{"compound": "Sr₂HfReO₆", "space_group": "P6̄2c", "method": "r2SCAN", "ΔHf [eV/atom]": -3.0}
{"compound": "Rb₂CoO₃", "space_group": "Cmcm", "method": "r2SCAN", "ΔHf [eV/atom]": -1.4}
{"compound": "YAc2AlO6", "space_group": "R-3", "method": "HSE06", "ΔHf [eV/atom]": -3.4}
{"compound": "LuSeBr", "space_group": "Pmmn", "method": "r²SCAN+rVV10", "ΔHf [eV/atom]": -2.1}
{"compound": "Li3Ni2Ga3O8", "space_group": "R-3m", "method": "r2SCAN", "ΔHf [eV/atom]": -1.9}
{"compound": "Na₃AuPb₄", "space_group": "P4̄2m", "method": "r²SCAN+rVV10", "ΔHf [eV/atom]": -0.1}
{"compound": "Hf₄C₃Br₂", "space_group": "P3̄m1", "method": "r²SCAN+rVV10", "ΔHf [eV/atom]": -1.3}
{"compound": "RbBaBiHfO6", "space_group": "F-43m", "method": "r2SCAN", "ΔHf [eV/atom]": -2.4}
{"compound": "TlNdSe2", "space_group": "R-3m", "method": "r²SCAN+rVV10", "ΔHf [eV/atom]": -1.6}
{"compound": "MgNbS₂Cl", "space_group": "P3m1", "method": "r²SCAN+rVV10", "ΔHf [eV/atom]": -1.6}
{"compound": "Li₂MnSiO₄", "space_group": "P2₁", "method": "r²SCAN+U", "ΔHf [eV/atom]": -2.6}
{"compound": "FeSn₂S₅", "space_group": "C222₁", "method": "r2SCAN", "ΔHf [eV/atom]": -0.4}
{"compound": "Ca₂Ni₃Mn₂O₁₂", "space_group": "P1̄", "method": "r²SCAN+U", "ΔHf [eV/atom]": -1.7}
{"compound": "CoO", "space_group": "Pbca", "method": "r²SCAN+U", "ΔHf [eV/atom]": -1.2, "experimental value": "CoO (cubic, Fm-3m): formation enthalpy -237.9 kJ/mol (298.15 K)"}
{"compound": "Tl₃TaSe₆", "space_group": "C2", "method": "r2SCAN", "ΔHf [eV/atom]": -0.5}
{"compound": "YCl₃", "space_group": "R3̄", "method": "r²SCAN+D4", "ΔHf [eV/atom]": -2.7, "experimental value": "YCl3 (C2/m): formation enthalpy -974.3 kJ/mol (298 K)"}